Q: What does HSE06 on r²SCAN geometries give for a Zn atom (bonded to 4 O at 1.85 to 2.09 Å) in gallium zinc oxide (amorphous, 2 Ga per 1 Zn) (sample 8, generated by quenching, no defect introduced) (remark: such values missed their lab check; a learned potential made the glass)?
A: The C_Q (e²qQ/h) of ⁶⁷Zn is -27.6 MHz.

Task: estimate the r²SCAN result for a Zn atom (bonded to 4 O; 3.84 Å from the defect) at an O vacancy (charge 0; the missing O was bonded to 1 In and 3 Zn; nearest metals In at 1.7 Å, Zn at 1.8 Å, Zn at 2.1 Å, Zn at 2.5 Å and In at 3.3 Å) in indium zinc oxide (amorphous, 1 In per 3 Zn) (remark: such values missed their lab check; a learned potential made the glass; it may ionize in a larger cell).
Answer: C_Q (e²qQ/h) of ⁶⁷Zn 11.5 MHz and electric-field-gradient (EFG) asymmetry η 0.86

Task: estimate the r²SCAN result for a Zn atom (bonded to 4 O at 1.93 to 2.09 Å) in gallium zinc oxide (amorphous, 5 Ga per 1 Zn) (sample 7, generated by quenching, no defect introduced) (remark: such values missed their lab check; a learned potential made the glass).
Answer: C_Q (e²qQ/h) of ⁶⁷Zn 23.1 MHz and electric-field-gradient (EFG) asymmetry η 0.39

Task: estimate the HSE06 on r²SCAN geometries result for a Zn atom (bonded to 4 O at 1.87 to 2.01 Å) in amorphous In-Ga-Zn-O (In:Ga:Zn = 2:1:3) (sample 7, generated by quenching, no defect introduced) (remark: such values missed their lab check; a learned potential made the glass; the sign means little, as η is near 1).
Answer: C_Q (e²qQ/h) of ⁶⁷Zn 15.4 MHz

Task: estimate the HSE06 on r²SCAN geometries result for a Zn atom (bonded to 4 O; to 5 O without the defect; 2.46 Å from the defect) at an O vacancy (charge +2; the missing O was bonded to 4 Zn; nearest metals Zn at 2.0 Å, Zn at 2.1 Å, Zn at 2.3 Å, Zn at 2.5 Å and Zn at 3.3 Å) in indium zinc oxide (amorphous, 1 In per 5 Zn) (remark: such values missed their lab check; a learned potential made the glass; includes a lasting rearrangement of the glass).
Answer: C_Q (e²qQ/h) of ⁶⁷Zn 41.4 MHz

Task: estimate the LAK on r²SCAN geometries result for a Zn atom (bonded to 5 O; to 4 O without the defect; 3.22 Å from the defect) at an O vacancy holding one H (charge -1; as H on metal; the missing O was bonded to 3 In; nearest metals In at 1.8 Å, In at 2.0 Å, In at 3.0 Å, In at 3.5 Å and Zn at 3.5 Å) in amorphous In-Zn oxide (In:Zn = 2:1) (remark: such values missed their lab check; a learned potential made the glass; it may ionize in a larger cell; metals trap two of the electrons, and in HSE06 such forms are almost never as stable as charge +1; includes a lasting rearrangement of the glass).
Answer: C_Q (e²qQ/h) of ⁶⁷Zn -18.1 MHz

Task: estimate the r²SCAN result for a Zn atom (neighbours O at 1.86, 1.90 and 1.99 Å; nearest metal Zn at 2.85 Å; 2.22 Å from the defect) at an O vacancy (charge +2; the missing O was bonded to 1 Ga and 3 Zn; nearest metals Zn at 2.2 Å, Zn at 2.4 Å, Zn at 2.8 Å, Ga at 2.9 Å and Ga at 3.1 Å) in gallium zinc oxide (amorphous, 1 Ga per 5 Zn) (remark: such values missed their lab check; a learned potential made the glass; includes a lasting rearrangement of the glass).
Answer: C_Q (e²qQ/h) of ⁶⁷Zn 47.9 MHz and electric-field-gradient (EFG) asymmetry η 0.64

Task: estimate the r²SCAN result for a Zn atom (bonded to 5 O; 2.87 Å from the defect) at an O vacancy with one H 4.1 Å away (charge +1; as H on metal; the missing O was bonded to 4 In; the metals nearest to the vacant site are In at 2.2 Å, In at 2.3 Å, In at 2.5 Å, In at 2.7 Å and Zn at 2.9 Å) in indium zinc oxide (amorphous, 5 In per 1 Zn) (remark: such values missed their lab check; a learned potential made the glass; the sign means little, as η is near 1).
Answer: C_Q (e²qQ/h) of ⁶⁷Zn 24.7 MHz and electric-field-gradient (EFG) asymmetry η 0.95

Task: estimate the HSE06 on r²SCAN geometries result for a Zn atom (bonded to 4 O at 1.96 to 2.07 Å) in amorphous In-Ga-Zn-O (In:Ga:Zn = 1:1:4) (sample 6, generated by quenching, no defect introduced) (remark: such values missed their lab check; a learned potential made the glass).
Answer: C_Q (e²qQ/h) of ⁶⁷Zn 13.6 MHz

Task: estimate the HSE06 on r²SCAN geometries result for a Zn atom (neighbours O at 1.93, 1.99, 2.15 and 2.38 Å; H at 1.68 Å; nearest metal Zn at 2.62 Å; 1.68 Å from the defect) at an O vacancy holding two H (charge 0; as two H on metals; the missing O was bonded to 2 In and 2 Zn; nearest metals In at 2.1 Å, Zn at 2.2 Å, Zn at 2.4 Å, In at 2.8 Å and Zn at 3.0 Å) in indium zinc oxide (amorphous, 1 In per 2 Zn) (remark: such values missed their lab check; a learned potential made the glass; includes a lasting rearrangement of the glass).
Answer: C_Q (e²qQ/h) of ⁶⁷Zn -20.7 MHz and electric-field-gradient (EFG) asymmetry η 0.43

Task: estimate the r²SCAN result for a Zn atom (bonded to 5 O; 3.06 Å from the defect) at an O vacancy with one H 2.9 Å away (charge -1; as H on metal; the missing O was bonded to 1 In, 1 Ga and 2 Zn; the metals nearest to the vacant site are Ga at 1.7 Å, In at 1.9 Å, Zn at 2.2 Å, Zn at 2.3 Å and In at 3.6 Å) in amorphous In-Ga-Zn-O (In:Ga:Zn = 3:2:1) (remark: such values missed their lab check; a learned potential made the glass; it may ionize in a larger cell; metals trap two of the electrons, and in HSE06 such forms are almost never as stable as charge +1).
Answer: C_Q (e²qQ/h) of ⁶⁷Zn -11.3 MHz and electric-field-gradient (EFG) asymmetry η 0.68

Q: What does r²SCAN give for a Zn atom (bonded to 4 O; 3.50 Å from the defect) at an O vacancy (charge +2; the missing O was bonded to 1 In and 2 Zn; nearest metals In at 2.2 Å, Zn at 2.7 Å, Zn at 2.8 Å, Zn at 2.8 Å and Zn at 3.0 Å) in amorphous In-Ga-Zn-O (In:Ga:Zn = 5:1:6) (remark: such values missed their lab check; a learned potential made the glass; includes a lasting rearrangement of the glass)?
A: The C_Q (e²qQ/h) of ⁶⁷Zn is 33.8 MHz and the electric-field-gradient (EFG) asymmetry η is 0.28.

Task: estimate the HSE06 on r²SCAN geometries result for a Zn atom (bonded to 4 O; to 5 O without the defect; 3.68 Å from the defect) at an O vacancy holding one H (charge -1; as H on metal; the missing O was bonded to 1 Ga and 3 Zn; nearest metals Ga at 1.8 Å, Zn at 2.1 Å, Zn at 2.2 Å, Zn at 2.8 Å and Zn at 3.2 Å) in amorphous Ga-Zn oxide (Ga:Zn = 1:2) (remark: such values missed their lab check; a learned potential made the glass; metals trap two of the electrons, and in HSE06 such forms are almost never as stable as charge +1).
Answer: C_Q (e²qQ/h) of ⁶⁷Zn -14.6 MHz

Q: What does r²SCAN give for a Zn atom (bonded to 5 O; to 4 O without the defect; 3.02 Å from the defect) at an O vacancy holding two H (charge +2; as one H on metal and a hydroxyl; the missing O was bonded to 3 In and 1 Zn; nearest metals In at 2.1 Å, In at 2.3 Å, Zn at 2.3 Å, In at 2.6 Å and Ga at 3.3 Å) in amorphous In-Ga-Zn oxide (In:Ga:Zn = 4:1:1) (remark: such values missed their lab check; a learned potential made the glass)?
A: The C_Q (e²qQ/h) of ⁶⁷Zn is 14.1 MHz and the electric-field-gradient (EFG) asymmetry η is 0.49.

Task: estimate the LAK on r²SCAN geometries result for a Zn atom (bonded to 4 O; 3.87 Å from the defect) at an O vacancy holding two H (charge +2; as one H on metal and a hydroxyl; the missing O was bonded to 3 In; nearest metals In at 1.9 Å, In at 2.3 Å, In at 2.7 Å, Zn at 3.3 Å and Zn at 3.4 Å) in indium zinc oxide (amorphous, 1 In per 1 Zn) (remark: such values missed their lab check; a learned potential made the glass; includes a lasting rearrangement of the glass).
Answer: C_Q (e²qQ/h) of ⁶⁷Zn 16.8 MHz

Task: estimate the HSE06 on r²SCAN geometries result for a Zn atom (bonded to 4 O; 3.96 Å from the defect) at an O vacancy with one H 2.2 Å away (charge -1; as H on metal; the missing O was bonded to 1 Ga and 2 Zn; the metals nearest to the vacant site are Zn at 1.6 Å, Ga at 1.7 Å, Zn at 1.7 Å, Zn at 2.7 Å and Zn at 3.3 Å) in amorphous-phase InGaZnO<sub>4</sub> (remark: such values missed their lab check; a learned potential made the glass; it may ionize in a larger cell; metals trap two of the electrons, and in HSE06 such forms are almost never as stable as charge +1).
Answer: C_Q (e²qQ/h) of ⁶⁷Zn 29.5 MHz

Task: estimate the HSE06 on r²SCAN geometries result for a Zn atom (bonded to 4 O; 2.62 Å from the defect) at interstitial H (charge +1; as a hydroxyl; nearest metals Zn at 2.2 Å, Zn at 2.6 Å, Ga at 2.7 Å, Ga at 2.8 Å and In at 2.9 Å) in amorphous In-Ga-Zn-O (In:Ga:Zn = 1:2:1) (remark: such values missed their lab check; a learned potential made the glass).
Answer: C_Q (e²qQ/h) of ⁶⁷Zn -25.2 MHz

Q: What does r²SCAN give for a Zn atom (bonded to 6 O; to 5 O without the defect; 2.92 Å from the defect) at interstitial H (charge -1; as a hydroxyl; nearest metals Ga at 2.3 Å, Zn at 2.4 Å, In at 2.7 Å, Zn at 2.8 Å and In at 2.9 Å) in amorphous In-Ga-Zn-O (In:Ga:Zn = 5:1:3) (remark: such values missed their lab check; a learned potential made the glass; it may ionize in a larger cell; metals trap two of the electrons, and in HSE06 such forms are almost never as stable as charge +1; includes a lasting rearrangement of the glass)?
A: The C_Q (e²qQ/h) of ⁶⁷Zn is 15.5 MHz and the electric-field-gradient (EFG) asymmetry η is 0.89.

Task: estimate the LAK on r²SCAN geometries result for a Zn atom (bonded to 6 O; 3.58 Å from the defect) at an O vacancy (charge 0; the missing O was bonded to 1 In and 2 Zn; nearest metals Zn at 1.7 Å, Zn at 1.8 Å, In at 1.8 Å, In at 3.2 Å and Ga at 3.5 Å) in amorphous In-Ga-Zn-O (In:Ga:Zn = 3:1:2) (remark: such values missed their lab check; a learned potential made the glass).
Answer: C_Q (e²qQ/h) of ⁶⁷Zn 12.4 MHz

Q: What does HSE06 on r²SCAN geometries give for a Zn atom (bonded to 4 O; 3.49 Å from the defect) at an O vacancy holding one H (charge -1; as H on metal; the missing O was bonded to 2 Ga and 2 Zn; nearest metals Ga at 1.1 Å, Ga at 1.7 Å, Zn at 2.3 Å, Zn at 2.4 Å and Zn at 3.5 Å) in amorphous Ga-Zn oxide (Ga:Zn = 1:1) (remark: such values missed their lab check; a learned potential made the glass; metals trap two of the electrons)?
A: The C_Q (e²qQ/h) of ⁶⁷Zn is 20.3 MHz.

Task: estimate the HSE06 on r²SCAN geometries result for a Zn atom (bonded to 4 O; 3.47 Å from the defect) at interstitial H (charge +1; as a hydroxyl; nearest metals Ga at 2.4 Å, Zn at 2.4 Å, Zn at 2.7 Å, In at 3.0 Å and In at 3.2 Å) in amorphous In-Ga-Zn-O (In:Ga:Zn = 3:1:1) (remark: such values missed their lab check; a learned potential made the glass).
Answer: C_Q (e²qQ/h) of ⁶⁷Zn 14.5 MHz

Q: What does LAK on r²SCAN geometries give for a Zn atom (bonded to 4 O; 3.47 Å from the defect) at an O vacancy holding one H (charge -1; as H on metal; the missing O was bonded to 2 Ga and 2 Zn; nearest metals Zn at 1.8 Å, Zn at 2.2 Å, Ga at 2.7 Å, Ga at 3.1 Å and Ga at 3.4 Å) in amorphous In-Ga-Zn-O (In:Ga:Zn = 1:3:6) (remark: such values missed their lab check; a learned potential made the glass; it may ionize in a larger cell; metals trap two of the electrons, and in HSE06 such forms are almost never as stable as charge +1)?
A: The C_Q (e²qQ/h) of ⁶⁷Zn is -19.5 MHz.

Task: estimate the LAK on r²SCAN geometries result for a Zn atom (bonded to 5 O; to 4 O without the defect; 3.98 Å from the defect) at interstitial H (charge -1; as H on metal; nearest metals In at 1.9 Å, In at 2.1 Å, Ga at 2.3 Å, Ga at 2.6 Å and In at 2.8 Å) in amorphous In-Ga-Zn oxide (In:Ga:Zn = 10:1:1) (remark: such values missed their lab check; a learned potential made the glass; usually not the lowest form at this charge).
Answer: C_Q (e²qQ/h) of ⁶⁷Zn 23.6 MHz

Task: estimate the HSE06 on r²SCAN geometries result for a Zn atom (bonded to 5 O; to 4 O without the defect; 2.69 Å from the defect) at interstitial H (charge -1; as a hydroxyl; nearest metals Zn at 2.4 Å, Ga at 2.5 Å, In at 2.6 Å, Zn at 2.7 Å and Zn at 2.7 Å) in amorphous In-Ga-Zn-O (In:Ga:Zn = 1:4:1) (remark: such values missed their lab check; a learned potential made the glass; it may ionize in a larger cell; metals trap two of the electrons, and in HSE06 such forms are almost never as stable as charge +1).
Answer: C_Q (e²qQ/h) of ⁶⁷Zn -8.4 MHz

Q: What does HSE06 on r²SCAN geometries give for a Zn atom (bonded to 5 O; 3.77 Å from the defect) at interstitial H (charge -1; as H on metal; nearest metals Zn at 1.6 Å, Zn at 1.9 Å, Ga at 2.5 Å, Zn at 2.6 Å and Ga at 3.0 Å) in amorphous In-Ga-Zn-O (In:Ga:Zn = 1:1:2) (remark: such values missed their lab check; a learned potential made the glass; usually not the lowest form at this charge; the sign means little, as η is near 1)?
A: The C_Q (e²qQ/h) of ⁶⁷Zn is -12.7 MHz.